{"compound": "orthorhombic sulfuryl dichloride", "space_group": "Fdd2", "system": "at 1 GPa", "method": "MACE-MPA-0+D3(BJ) (machine-learned potential)", "remark": "doubtful: it relaxed to a cell whose proportions differ from the given one's by over 8%", "atomic volume [Å³ per atom]": 20.7}